Simulation summary

Within r2SCAN+rVV10, Mo₆AgSe₈ [#148] is found to have a mass density of 7.14 g/cm3, an E_compound − E_competing phases of 52 meV atom⁻¹, a crystal binding energy relative to isolated atoms of 4.60 eV per atom and a DOS at the Fermi level of 0.64 per eV per atom.

Within r2SCAN+rVV10, CsTh2S6 [Immm] is found to have a mass density of 5.37 g/cm3, an E_compound − E_competing phases of 40 meV atom⁻¹, a crystal binding energy relative to isolated atoms of 5.37 eV per atom and a DOS at the Fermi level of 0.09 per eV per atom.

Within r²SCAN, PtRh [#123] is found to have a mass density of 17.07 g/cm3, an E_compound − E_competing phases of 10 meV atom⁻¹, a crystal binding energy relative to isolated atoms of 5.58 eV per atom and a DOS at the Fermi level of 1.69 per eV per atom.

CaBa₈Te₃O₁₈ [#14] was studied in r²SCAN, where its mean atomic volume equals 15.9 Å³ per atom.

CuPdTbP₂ [#119] was studied in r²SCAN, where its mean atomic volume equals 15.8 Å³ per atom.

Within HSE, K₂CsAs₇P₄ [#2] is found to have a computed energy band gap of 2.17 eV.

Within vdW-DF3-opt2, gallium germanium telluride [#166] is found to have an E_form of -0.21 eV per atom.

Within r²SCAN, CaLuO₄B [#11] is found to have a net magnetization of 0.00 μB/atom.